{"formula": "methylated amorphous SiO2 as a model for SiOCH, with 2.8 Si–CH3 nm⁻² and 1.4 OH nm⁻²", "case": "reaction O-H* + RuCpEt(CO)2 → O-RuEt(CO)2* + CpH (RuCpEt(CO)2 = dicarbonyl(cyclopentadienyl)(ethyl)ruthenium) at a full inhibitor layer of bis(dimethylamino)dimethylsilane (bound by SiMe2(NMe2)2 + H* → SiC4H12N* + C2H7N; 0.7 per nm²), 1.45 nm² cell, gas at 10 Pa", "xc": "transition-state theory on r2SCAN+rVV10", "remark": "not checked against measurements; one patch of a glass that a learned potential made; the slab may have a lower form; with estimated vibrations", "log10 of the site-normalized net reaction rate in s⁻¹ at 150 °C, with competing channels neglected": -17.6, "log10 of the site-normalized net reaction rate in s⁻¹ at 250 °C, with competing channels neglected": -13.6, "log10 of the site-normalized net reaction rate in s⁻¹ at 350 °C, with competing channels neglected": -11.0}
{"formula": "adsorbate-free Ru (0001) facet", "case": "O atom (in C5H7CuO2; bonded to C, and to Ru of the surface) of the adsorbed product of the step Cu(acac)2 → Cu(acac)* + acac*, coverage 0.99 per nm²", "xc": "r2SCAN ΔSCF on r2SCAN+rVV10 geometries", "remark": "its lab check passed, but had no case like this; the product may have lower forms", "O 1s core-level binding energy relative to E_F (calibrated against one experimental peak) [eV]": 530.77}
{"formula": "Ir monomer on Ir(100)", "xc": "r2SCAN+rVV10", "closest Ir separation at the energetically most favourable adsorption site [Å]": 2.52, "elevation above the unadsorbed surface's outermost atom at the energetically lowest site [Å]": 1.66, "Bader charge at the preferred adsorption site [e]": -0.07, "magnitude of the Hirshfeld atomic spin population N↑ − N↓ of the adatom at the minimum-energy site [μ_B]": 0.82}
{"formula": "gaseous Se(CF3)", "case": "name: (trifluoromethyl)selenium", "xc": "binary-encounter-Bethe (BEB) theory on Hartree-Fock orbitals with an ωB97M-V threshold", "remark": "not checked against measurements", "maximum total electron ionization cross section σ_max [Å²]": 7.49, "peak position of the electron-impact ionization cross section [eV]": 94}
{"formula": "fcc Cu(001) / Ru-terminated CsCl-type RuAl(001) junction", "case": "listed from the bottom up, matched at 13:10 surface cells, strained by up to 1.7%, each crystal's close-packed rows turned from the last one's by 15°", "xc": "PBEsol + Landauer transport", "remark": "the same calculation in r2SCAN missed its lab check on sharp joins of pure metals; an idealized interface; its magnetic state is unsure; a layer is distorted or partly rebuilt; a lower structure may exist", "resistance–area product (RA) [fΩ m²]": 1.07, "R̄ (incident from bottom Cu) [%]": 52.8, "mean electron reflection probability, upper RuAl side [%]": 58.3, "areal Landauer conductance [×10¹⁵ S/m²]": 0.5188}
{"formula": "Cl on an Al site at the Σ9 (221)[1-10] symmetric tilt grain boundary of CsCl-structured NiAl", "case": "one solute atom per 0.74 nm²", "xc": "RPBE", "remark": "not checked against measurements; the cut leaves faces that lie above the crystal's plain ones", "Δ(2γ_int) per solute atom in the Rice-Wang model, solute at its most stable site on either fracture surface (negative = embrittling) [eV]": -3.65}
{"formula": "native copper oxide modeled as Cu2O(100) with 5.6 bridging OH nm⁻²", "case": "reaction O-[C4H12NSi]* + Hf(NMe2)4 → O-Hf(NMe2)3* + [C4H12NSi]NMe2 (Hf(NMe2)4 = tetrakis(dimethylamido)hafnium) at a full inhibitor layer of bis(dimethylamino)dimethylsilane (bound by SiMe2(NMe2)2 + H* → SiC4H12N* + C2H7N; 1.4 per nm²), 1.43 nm² cell", "xc": "r2SCAN+rVV10", "remark": "an unconfirmed saddle; other bonds change too", "TS bond length of the reacting Si–N pair [Å]": 3.81, "TS bond length of the reacting Hf–O pair [Å]": 3.22, "TS bond length of the reacting Si–O pair [Å]": 1.63, "TS bond length of the reacting Hf–N pair [Å]": 2.04}
{"formula": "3C-SiC (F-43m) with Sb on 3.12% of the C sites (1.5×10²¹ cm⁻³)", "case": "periodic array of neutral dopants, at the undoped r2SCAN lattice, no spin-orbit coupling", "xc": "TASK on r2SCAN geometries", "remark": "not checked against measurements", "energy shift on doping of the lowest component of the split conduction band minimum [eV]": -0.626, "spectral weight (split conduction band edge, lowest level) [%]": 31, "energy shift on doping of the second-lowest component of the split conduction band minimum [eV]": 0.070, "spectral weight of the first excited sublevel of the split conduction band minimum (CBM) [%]": 66}
{"formula": "atomic hydrogen adsorbed as a layer on Mo(110)", "case": "1.12 nm² cell", "xc": "optB88-vdW//rev-vdW-DF2", "mean reaction energy per adsorbate for forming the adlayer from H2(g), at 0.9 nm⁻² [eV]": -0.67, "mean reaction energy per adsorbate for forming the adlayer from H2(g), at 2.7 nm⁻² [eV]": -0.69, "mean reaction energy per adsorbate for forming the adlayer from H2(g), at 5.3 nm⁻² [eV]": -0.68, "mean reaction energy per adsorbate for forming the adlayer from H2(g), at 8.0 nm⁻² [eV]": -0.70, "mean reaction energy per adsorbate for forming the adlayer from H2(g), at 10.7 nm⁻² [eV]": -0.69, "mean reaction energy per adsorbate for forming the adlayer from H2(g), at 14.3 nm⁻² [eV]": -0.68}
{"formula": "SiHI* → SiI* + H* on the Si-terminated tetragonal WSi2(112) surface", "xc": "harmonic transition-state theory on rev-vdW-DF2", "remark": "this method missed its lab check on barriers; the barrier may be too low, as DFT didn't follow the whole path", "log10 of the forward rate coefficient in s⁻¹ at 200 °C": 7.3, "log10 of the forward rate coefficient in s⁻¹ at 300 °C": 8.3, "log10 of the forward rate coefficient in s⁻¹ at 400 °C": 9.0, "log10 of the reverse rate coefficient in s⁻¹ per surface site at 300 °C, for unit coverages of the reacting species": 6.6}
{"formula": "near-interface V_O, monoclinic HfO2(001) on amorphous SiO2", "case": "0.2 Å into the monoclinic HfO2 from interface 1, at a site bonded to 2 Hf + 1 Si", "xc": "HSE06", "remark": "one site in one model; a metastable level; this method missed its lab check", "thermodynamic transition level ε(+1/0) referenced to the valence band maximum of monoclinic HfO2 [eV]": 2.66, "(+1/0) charge transition level below the CBM of monoclinic HfO2 [eV]": 3.02, "(+1/0) charge transition level above the VBM of amorphous SiO2 [eV]": 3.21, "separation between the amorphous SiO2 conduction-band edge and the +1/0 trap level, E_C − E_t [eV]": 4.26}
{"formula": "interstitial H in amorphous Ga-Zn oxide (Ga:Zn = 1:5)", "case": "150-atom sample no. 2", "xc": "r2SCAN", "remark": "a learned potential made the glass; not checked against measurements; the RPA puts such levels lower in energy", "(+1/-1) CTL below the CBM (minimum-energy site for each charge, hydridic H only at -1) [eV]": -0.57, "energy separation E_C − E_T for the +1/-1 transition between the lowest-energy sites of the two charge states [eV]": -0.57}